DFT results

the reaction N2H4* → 2 NH2* on Ru(0001) precovered with 1.3 hfac per nm², 1.59 nm² cell, hfac: hexafluoroacetylacetonate
functional: harmonic transition-state theory on rev-vdW-DF2
remark: this method missed its lab check on clean surfaces' barriers
log10 of the forward rate coefficient in s⁻¹ at 200 °C: 7.8
log10 of the forward rate coefficient in s⁻¹ at 300 °C: 8.8
log10 of the forward rate coefficient in s⁻¹ at 400 °C: 9.5
log10 k<sub>b</sub> (s⁻¹ per site, unit coverages) at 300 °C: -1.2

SiHI2 adsorbed on Si-terminated MnP-type RhSi(011) (axes b < a < c) precovered with 12.6 Si per nm², 1.58 nm² cell
functional: RPBE//rev-vdW-DF2
remark: the same calculation in rev-vdW-DF2 missed its lab check on clean surfaces; an adsorbed state may be short-lived; the search may have missed a lower arrangement of the layer
ΔE<sub>ads</sub> relative to the clean surface (positive = weaker adsorption): 0.59 eV

a-InGaZnO (In:Ga:Zn = 2:1:3), Ga atom (bonded to 4 O at 1.81 to 1.89 Å), quenched structure 6, no defects
functional: HSE06 on r2SCAN geometries
remark: such values missed their lab check; a learned potential made the glass
NQCC C_Q for Ga-71: 16.1 MHz

wurtzite GaN (space group P63mc), Co on Ga's site, charge +1, spin 5/2, about C3v symmetry, nucleus: Ga with 4 N at 1.94 to 1.96 Å, 5.2 Å from the atom with the most spin
functional: DD-PBE0 on HSE06 geometries
⁶⁹Ga quadrupole coupling constant: 5.50 MHz
spin-up minus spin-down electron count in the atom's Voronoi cell: -0.001 electrons